First-principles data

r²SCAN+D3(BJ) run on SSeSn (space group Pm) finished: reciprocal of the direction-averaged inverse hole effective mass = 0.531 mₑ
PBE run on RhTaTe4, 2D sheet finished: unit cell dimension a = 3.781 Å, cell parameter along the b axis = 12.65 Å, average nearest-neighbor distance ⟨dNN⟩ = 2.706 Å, geometric thickness (center to center of the outermost atoms) = 4.014 Å, Te–neighbour distance averaged over the 3 closest atoms = 2.754 Å
PBE+D3(BJ) run on AlAs6Ga3In2 (space group Cm) (remark: doubtful: the gap is so narrow that the bands may be crossed or inverted) finished: calculated bandgap energy = 0.1 eV
PBE+D3(BJ) run on NbS4W (space group C2/m), 2D sheet, 1L finished: cleaving energy = 0.6 J m⁻²